First-principles data

[HSE03] Nb₂CSi in Imm2: computed band gap = 0.0 eV
[GGA-PBEsol] ZnBr₃ in C2: lowest optical phonon at the zone centre (negative if imaginary) = 28.34 cm⁻¹, mean electronic relative permittivity = 3.819, long-wavelength refractive index (mean over directions) = 1.954